First-principles data

According to scalar-relativistic PBE0, the Se + Kr system (two neutral atoms in free space) (lowest electronic state found, relative to the separate atoms) (remark: not checked against measurements) has an interatomic potential at 1.3 Å of 47.40 eV, an interatomic potential at 1.4 Å of 31.55 eV, an interatomic potential at 1.5 Å of 20.91 eV, an interatomic potential at 1.6 Å of 13.81 eV, an interatomic potential at 1.8 Å of 6.022 eV and an interatomic potential at 2 Å of 2.736 eV.

At the scalar-relativistic ωB97M-V level, the Mg + Cr system (two neutral atoms in free space) (lowest electronic state found, relative to the separate atoms) (remark: not checked against measurements) shows an interatomic potential at 0.45 Å of 831.1 eV, an interatomic potential at 0.5 Å of 607.7 eV, an interatomic potential at 0.6 Å of 352.3 eV, an interatomic potential at 0.7 Å of 223.6 eV, an interatomic potential at 0.8 Å of 148.8 eV and an interatomic potential at 0.9 Å of 98.73 eV.

According to scalar-relativistic LDA, the Ag + W system (two neutral atoms in free space) (lowest electronic state found, relative to the separate atoms) (remark: not checked against measurements; lacks spin-orbit coupling, which matters here) has an interatomic potential at 1.1 Å of 152.8 eV, an interatomic potential at 1.2 Å of 96.07 eV, an interatomic potential at 1.3 Å of 60.71 eV, an interatomic potential at 1.4 Å of 38.45 eV, an interatomic potential at 1.5 Å of 24.01 eV and an interatomic potential at 1.6 Å of 14.60 eV.

At the scalar-relativistic CCSD(T) level, the He + Mg system (two neutral atoms in free space) (lowest electronic state found, relative to the separate atoms) (remark: not checked against measurements) shows an interatomic potential at 0.05 Å of 5043.7 eV, an interatomic potential at 0.07 Å of 3250.2 eV, an interatomic potential at 0.1 Å of 1967.6 eV, an interatomic potential at 0.125 Å of 1396.6 eV, an interatomic potential at 0.15 Å of 1032.5 eV and an interatomic potential at 0.2 Å of 612.9 eV.

At the scalar-relativistic LDA level, the He + F system (two neutral atoms in free space) (lowest electronic state found, relative to the separate atoms) (remark: not checked against measurements) shows an interatomic potential at 0.25 Å of 294.9 eV, an interatomic potential at 0.3 Å of 190.6 eV, an interatomic potential at 0.35 Å of 126.6 eV, an interatomic potential at 0.4 Å of 85.99 eV, an interatomic potential at 0.45 Å of 59.74 eV and an interatomic potential at 0.5 Å of 42.52 eV.

According to scalar-relativistic MP2, the P + Sc system (two neutral atoms in free space) (lowest electronic state found, relative to the separate atoms) (remark: not checked against measurements) has an interatomic potential at 2 Å of -2.534 eV.

According to scalar-relativistic CCSD(T), the He + Si system (two neutral atoms in free space) (lowest electronic state found, relative to the separate atoms) (remark: not checked against measurements) has an interatomic potential at 0.25 Å of 465.9 eV, an interatomic potential at 0.3 Å of 331.1 eV, an interatomic potential at 0.35 Å of 247.6 eV, an interatomic potential at 0.4 Å of 189.7 eV, an interatomic potential at 0.45 Å of 146.3 eV and an interatomic potential at 0.5 Å of 112.6 eV.

At the scalar-relativistic ωB97M-V level, the Ar + Bi system (two neutral atoms in free space) (lowest electronic state found, relative to the separate atoms) (remark: not checked against measurements; lacks spin-orbit coupling, which matters here) shows an interatomic potential at 1 Å of 193.8 eV, an interatomic potential at 1.1 Å of 132.4 eV, an interatomic potential at 1.2 Å of 91.67 eV, an interatomic potential at 1.3 Å of 63.79 eV, an interatomic potential at 1.4 Å of 44.45 eV and an interatomic potential at 1.5 Å of 31.00 eV.